Calculated properties

* w-AlN, O<sub>N</sub>-S<sub>N</sub> complex, charge +1, spin 1/2, about C1 symmetry, nucleus: Al with 4 N at 1.87 to 1.89 Å, 5.01 Å from the atom with the most spin: DD-PBE0 on HSE06 geometries (remark: this charge is never the stable one) ²⁷Al nuclear quadrupole coupling constant (NQCC) 1.58 MHz, net spin within the atom's Voronoi cell 0.011 electrons
* clean m-HfO<sub>2</sub>(001), N atom (in C10H30N5Ta; bonded to 2 C and Ta, and to Hf of the surface; N-C 1.47 Å, N-Ta 2.32 Å, N-surface Hf 2.16 Å) of reacted Ta(NMe2)5 (split into C8H24N4Ta (on Hf and O) and C2H6N (on Hf)), surface coverage 0.95 nm⁻²: r2SCAN+rVV10 (remark: the surface is metastable, as it has a lower form; includes a rearrangement of the slab; other products may be lower) height relative to the topmost heavy atom of the surface before adsorption 1.3 Å
* 2-electron reduction of aqueous [TeO<sub>2</sub>F(OH)<sub>3</sub>]²⁻, with uptake of 2 H⁺, to [TeO<sub>2</sub>F(OH)]²⁻ and 2 H<sub>2</sub>O: r2SCAN-D4/SMD//B3LYP-D4 with 12 explicit outer waters (remark: the method's mean absolute error on like measurements is 0.30 V) E° vs SHE 0.91 V
* indium substituting for hafnium near the interface of amorphous HfO<sub>2</sub> on amorphous In<sub>2</sub>O<sub>3</sub>, d = 2.2 Å from interface 1 into a-HfO<sub>2</sub>, local coordination 6 × O: TASK (remark: one site in one model; a metastable level in HSE06; the same calculation in HSE06 missed its lab check) ε(0/-1) − E<sub>VBM</sub>, a-In<sub>2</sub>O<sub>3</sub> 0.33 eV
* H/Ge(100)-(2×1) at 1 ML coverage (one H on each dimerized Ge), band of the symmetric N-C stretch of CH3 bonded to N (one mode per cell) at the reacting site after the step Ge-H* + SiMe3(NMe2) → Ge-NMe2* + SiHMe3, cell covering 1.3 square nanometres: r2SCAN+rVV10 (remark: not checked against measurements; the product may have lower forms) IR intensity per cell with the field normal to the surface 19 km/mol
* ZrF<sub>3</sub> on Si-terminated ZrSi<sub>2</sub>(021) (cell axes c < a < b): rev-vdW-DF2 (remark: this method missed its lab check) energy of adsorption (negative = exothermic) -3.04 eV, formation energy w.r.t. Zr(s) + HF(g) + H<sub>2</sub>(g) -6.29 eV
* bare β-Ga2O3(010), reaction GaCl3(N2H4)2* + 3 H* (on O) → Ga vacancy holding 3 H + GaCl3(N2H4)2(g) at a top Ga atom (originally bonded to 3 O), 1.37 nm² cell: HSE06-D3(BJ)//r2SCAN+rVV10 (remark: not checked against measurements; a state may be metastable; the surface is metastable, as it has a lower form) energy required for desorption of the etch product 4.20 eV
* gaseous BN, name: boron mononitride: binary-encounter-Bethe (BEB) theory on G0W0 levels//ωB97X-D3(BJ) (remark: not checked against measurements) total cross section for ionization by electron impact at 12 eV 0.0148 Å², total cross section for ionization by electron impact at 15 eV 0.450 Å², total cross section for ionization by electron impact at 20 eV 1.34 Å², total cross section for ionization by electron impact at 30 eV 2.50 Å², total cross section for ionization by electron impact at 50 eV 3.45 Å², total cross section for ionization by electron impact at 70 eV 3.67 Å²
* amorphous Si<sub>3</sub>N<sub>4</sub> surface with 4.3 F/nm² and 4.3 NH/nm², etch step (*N)2(*NH)SiF + H2O(g) → (*N)(*NH)SiF(OH) + *NH (H2O breaking the Si-N back bond (to *N)), attack on the 1.84 Å bond of the Si with pre-reaction bonds to F (1.59 Å) and N (1.69, 1.80, 1.84 Å), in a cell of 1.16 nm²: transition-state theory on RPBE//r2SCAN+rVV10 (remark: r2SCAN+rVV10 missed its lab check on barriers; its edge-sharing tetrahedra may be unusually reactive; one patch of a glass that a learned potential made; one site of one small amorphous model; the surface is metastable, as it has a lower form) log10(r/s⁻¹) for barrier crossing per vacant site from the gas at 1 Torr and 25 °C -21.0, log10(r/s⁻¹) for barrier crossing per vacant site from the gas at 1 Torr and 250 °C -11.3, log10(r/s⁻¹) for barrier crossing per vacant site from the gas at 1 Torr and 600 °C -6.0, log₁₀[k(25 °C)/s⁻¹] for reaction from the adsorbed complex -12.7
* SiO<sub>2</sub>(101) (α-cristobalite, 4.9 single silanols/nm²), reaction O-H* + SiMe4 → O-SiMe3* + CH4 (first ligand exchange), calculated in a cell of 1.63 square nanometers: transition-state theory on HSE06-D3(BJ)//r2SCAN+rVV10 with a CCSD(T) cluster correction (remark: r2SCAN+rVV10 missed its lab check on barriers) log10(r/s⁻¹) per free site from the gas at 1 Torr and 100 °C -20.4, log10(r/s⁻¹) per free site from the gas at 1 Torr and 200 °C -15.9, log10(r/s⁻¹) per free site from the gas at 1 Torr and 300 °C -12.9, log10(r/s⁻¹) per free site from the gas at 1 Torr and 400 °C -10.8, log10(k<sub>f</sub>/s⁻¹) at 100 °C starting from the adsorbed pre-reaction complex -15.6, log10(k<sub>f</sub>/s⁻¹) at 200 °C starting from the adsorbed pre-reaction complex -9.9
* Si(100)-(2×1)-H with singly H-terminated dimer atoms, reaction Si-H* + Fe(iPr-amd)2 → Si-Fe(iPr-amd)* + HiPr-amd (ligand exchange on a hydrogen-ended surface; iPr-amd = N,N'-diisopropylacetamidinato), cell cross-section 1.18 nm² parallel to the surface: rev-vdW-DF2//r2SCAN+rVV10 (remark: not checked against measurements) energetic span δE, max(E<sub>j</sub> − E<sub>i</sub>) with state j after state i, desorption included 1.41 eV
* an antiparallel bilayer of GaSe-type AlS on GaS in AbbA AccA stacking, sites lettered from the bottom, anions in capitals, strained to a common lattice: rev-vdW-DF2 (remark: not checked against measurements) energy referenced to the AbbA BaaB stacking configuration 59.98 meV per unit cell, interlayer separation measured between the facing planes of atoms 3.723 Å, electrostatic potential jump from the vacuum below to the vacuum above 8.9 mV
* freestanding ZrO<sub>2</sub> membrane with (011) faces and 8 cation layers, derived from the polar oIII polymorph (Pca2_1), polarization axis c, -3% applied biaxial strain, adsorbate-free: r2SCAN+rVV10 (remark: not checked against measurements; it may have no barrier to the lower form; only metastable) bond length averaged over cation layer 1 counting inward from the face toward which the polarization points 2.039 Å, bond length averaged over cation layer 2 counting inward from the face toward which the polarization points 2.112 Å, bond length averaged over cation layer 3 counting inward from the face toward which the polarization points 2.107 Å, bond length averaged over cation layer 4 counting inward from the face toward which the polarization points 2.123 Å, bond length averaged over cation layer 5 counting inward from the face toward which the polarization points 2.120 Å, bond length averaged over cation layer 6 counting inward from the face toward which the polarization points 2.124 Å
* amorphous indium-zinc oxide (5:1 In:Zn), O atom (bonded to 2 In and 1 Zn; 3.68 Å from the defect) at two interstitial H from a split H2 (charge 0; as one H on metal and a hydroxyl; the metals nearest to either H are In at 1.8 Å, Zn at 2.3 Å, In at 2.6 Å, In at 2.8 Å and In at 3.2 Å): DFT (r2SCAN) (remark: such values missed their lab check; a learned potential made the glass) C_Q(¹⁷O) 2.65 MHz, quadrupolar asymmetry 0.34
* ZrSiO<sub>4</sub> glass, reaction Zr-O + NH3 → Zr-NH2 + H-O of one molecule with one Zr-O bond, lowest obtained in a survey of bonds of the same type: PBE0-D3(BJ) on r2SCAN+rVV10 geometries (remark: barely checked against measurements; a learned potential made the glass; probably about 0.2 eV too low, to judge by coupled cluster on molecules; the search is unsure in glasses with a metal; the attacked bond doesn't fully break) ΔE‡ (relative to the separated gas molecule and glass) -0.08 eV
* Ti<sub>2</sub>AlN (space group P6<sub>3</sub>/mmc), F trapped at a vacancy of N, F coordinated by 6 Ti: r2SCAN+rVV10 on rescaled r2SCAN geometries (remark: not checked against measurements) vacancy trapping energy of interstitial fluorine neglecting zero-point energy (positive when trapping is favorable) 1.15 eV, vacancy trap binding energy for the fluorine interstitial (attraction positive, r2SCAN ZPVE included) 1.14 eV
* SiC (space group F-43m), S on C's site at the Si core of the Lomer edge dislocation, Burgers vector 1/2⟨110⟩, line along ⟨110⟩, glide plane (001), core structure: 5/7 ring, one defect per 12.3 Å of line: HSE06 on r2SCAN geometries (remark: the same calculation in r2SCAN missed its lab check in Si; may be much too strong, as the cell's other dislocations add to the shear; the crystal between the cell's cores is strongly sheared) binding energy to the dislocation in charge state +2 (positive = attractive) 2.81 eV
* the reaction H2O2* → 2 OH* on Mo(110) precovered with 12.5 CO per nm², 1.12 nm² cell: RPBE//rev-vdW-DF2 (remark: not checked against measurements) reaction energy E<sub>rxn</sub>, non-interacting separate adsorbates -4.22 eV
* amorphous phase of In-Ga-Zn-O with 2:1:3 cation stoichiometry, Zn atom (bonded to 5 O at 1.95 to 2.31 Å), pristine, quenched model 6: DFT (r2SCAN) (remark: such values missed their lab check; a learned potential made the glass) ⁶⁷Zn quadrupole coupling C_Q (eQV_zz/h) 25.5 MHz, quadrupolar asymmetry 0.74
* Al<sub>3</sub>O<sub>3</sub>N glass, reaction Al-O + HBr → Al-Br + H-O of one molecule with one Al-O bond, for one 1.95 Å bond between the attacked Al (bound to 4 O, 1 N) and the leaving O (bound to 3 Al, at 109° and 138° to the bond), selected for a low-energy transition state: r2SCAN+rVV10 (remark: a learned potential made the glass; the molecule falls apart with no barrier) calculated Γ–Γ gap of the periodic cell in the product configuration 3.93 eV
* reaction Ru(cymene)(chd)(g) + 2/3 O3(g) → Ru(s) + cyclo[C(C(CH2)(CH3))CHCHC(CH3)CHCH](g) + C6H6(g) + 2 H2O(g), chd: 1,3-cyclohexadiene, cymene: p-cymene: r2SCAN+rVV10//rev-vdW-DF2 (remark: this method missed its lab check, putting depositions too far uphill) ΔE<sub>rxn</sub> (electronic) -5.44 eV, reaction free energy at 200 °C with each gas at 1 bar -7.40 eV, reaction free energy at 300 °C with each gas at 1 bar -7.79 eV, reaction free energy at 400 °C with each gas at 1 bar -8.17 eV
* LaCl<sub>3</sub>(10-10) surface, ligand transfer Cl* + Hhfac → hfac* + HCl, which hands hfac to a top La atom (originally bonded to 8 Cl), simulation cell with a 1.96 nm² cross-section parallel to the surface: r2SCAN+rVV10 product-state length of the new O-La bond 2.35 Å
* a Si vacancy near the interface of nitrided SiO2 on the polar faces of 4H-SiC, 6.4 Å into the 4H-SiC from interface 2, the C face, (000-1), of 4H-SiC against nitrided SiO2, at a site bonded to 4 C, Fermi level at the VBM of 4H-SiC, against Si: HISS (remark: one site in one model; the defect moves or rebonds away from this site; not checked against measurements) ΔE<sub>f</sub>, charge state +2 4.25 eV, ΔE<sub>f</sub>, charge state +1 5.76 eV, ΔE<sub>f</sub>, charge state 0 8.06 eV
* PtAl<sub>2</sub> (space group Fm-3m), Be<sub>Pt</sub>: DFT (r2SCAN) Be magnetic moment 0 Bohr magnetons, relaxation volume -6.6 Å^3, minimum Be-Al distance 2.48 Å
* protonolysis reaction NbBr<sub>5</sub> + HN(CH<sub>3</sub>)<sub>2</sub> → Nb(N(CH<sub>3</sub>)<sub>2</sub>)Br<sub>4</sub> + HBr in the gas phase: PBE0-D3(BJ)//ωB97X-D3(BJ) (remark: the same calculation in ωB97M-V missed its lab check on transition metals' reaction enthalpies) enthalpy of reaction at 298 K -4.3 kJ/mol
* hydroxylated (1-102) surface of α-Al<sub>2</sub>O<sub>3</sub> with OH coverages of 4.1 nm⁻² (terminal) and 4.1 nm⁻² (bridging), surface Al atom (bonded to 6 O; 1.6 Å below the adsorbate-free surface's top heavy atom) beside reacted HF (split into F (on Al) and H (on O)), surface coverage 0.82 nm⁻²: r2SCAN on r2SCAN+rVV10 geometries (remark: other products may be lower) ground-state Bader charge of Al 2.51 e, final-state Bader charge of Al, including the core-hole charge 2.97 e
* bare zinc-blende ZnS(110), O atom (bonded to C, and to Zn of the surface) of intact adsorbed acetic acid, surface coverage 0.82 nm⁻²: r2SCAN ΔSCF on r2SCAN+rVV10 geometries (remark: its lab check passed, but had no case like this) E<sub>B</sub>(O 1s) (adsorbate-free surface E<sub>vac</sub> = 0, calibrated to one experimental line) 538.08 eV
* ZB gallium arsenide, technetium at the gallium position, charge 0, atom: As with 1 Tc at 2.39 Å and 3 Ga at 2.47 Å, 2.4 Å from the defect: HSE06 ΔSCF on r2SCAN geometries (remark: such values missed their lab check; one k-point can split like atoms by about 0.3 eV) As 3d core-level binding energy shift from the defect-free crystal -0.13 eV
* tetragonal (P42/nmc) ZrO2 with Ga on 6.25% of the cation sites and compensating vacancies on 1.56% of the O sites, clamped to the polar phase's (111) plane at -1% biaxial strain, in its own lowest orientation, one quasi-random Zr30Ga2O63 cell: HSE06 on r2SCAN+rVV10 geometries (remark: the same calculation in r2SCAN+rVV10 missed its lab check; the polar phase is strongly distorted) relative energy (polar Pca2_1 film = 0) -3.8 meV per formula unit
* elementary step CO<sub>2</sub>* + * → CO* + O* on NiAl(100) with Al termination: harmonic transition-state theory on r2SCAN+rVV10//rev-vdW-DF2 (remark: the same calculation in rev-vdW-DF2 missed its lab check on barriers) 200 °C forward rate constant, log10(k/s⁻¹) 5.9, 300 °C forward rate constant, log10(k/s⁻¹) 7.2, 400 °C forward rate constant, log10(k/s⁻¹) 8.2, log10 of the backward rate constant in site⁻¹ s⁻¹ at 300 °C and unit coverages 0.5, log10 of the reaction probability per gas-surface collision at 300 °C 0.0
* periodic (100) heterostructure of rutile-structured TiO<sub>2</sub> and SnO<sub>2</sub>, P2 phase, 7/1 stacking of cation planes, no applied stress: DFT (PBEsol) (remark: not checked against measurements; the rutile cell can't hold a distortion that may lower it) lowest Γ-point optical phonon frequency (48-atom cell, no LO-TO splitting) 53 cm^-1, max. optical phonon freq. at Γ (48-atom cell, no NAC) 793 cm^-1
* amorphous phase of In-Ga-Zn-O with 4:1:1 cation stoichiometry, O atom (bonded to 4 In; 3.83 Å from the defect) at interstitial H (charge -1; as a hydroxyl; nearest metals In at 2.4 Å, Ga at 2.5 Å, In at 2.5 Å, In at 2.6 Å and Zn at 2.7 Å): HSE06 on r2SCAN geometries (remark: such values missed their lab check; a learned potential made the glass; it may ionize in a larger cell; metals trap two of the electrons, and in HSE06 such forms are almost never as stable as charge +1; includes a lasting rearrangement of the glass; the sign means little, as η is near 1) C_Q(¹⁷O) 1.85 MHz